crystal; case; functional; remark; result
FE-phase HfO2 (Pca21) with [Y] = 12.5% of cation sites, compensating [V_O] = 3.12% of O sites and the dopants filling consecutive cation c-planes one by one; stress-free, Hf28Y4O62 cell, lowest unconstrained path found for polarization reversal in 32 formula units; HSE06 on r2SCAN+rVV10 geometries; "not checked against measurements; a more distorted form of the stress-free polar phase is lower"; activation barrier for ferroelectric switching 18.2 meV per formula unit
otherwise clean GaAs(001)-β2(2×4); "reaction PH3(g) + CH3* → PH2* + CH4(g) (exchange with a surface group; the molecule's H atom bonds to the surface group's C atom, and the rest of the molecule stays on the surface) at a surface Ga atom at the trench's edge, a neighbouring As bears H, 2.55 nm² cell"; transition-state theory on rev-vdW-DF2//r2SCAN+rVV10; not checked against measurements; "log10 of the reaction rate per free site in s⁻¹ from the gas at 1 Torr and 400 °C -3.2; log10 of the reaction rate per free site in s⁻¹ from the gas at 1 Torr and 550 °C -2.2; log10 of the reaction rate per free site in s⁻¹ from the gas at 1 Torr and 700 °C -1.5; log k (base 10, s⁻¹) referenced to the adsorbed state, T = 400 °C 3.2; log k (base 10, s⁻¹) referenced to the adsorbed state, T = 550 °C 4.9; log k (base 10, s⁻¹) referenced to the adsorbed state, T = 700 °C 6.0"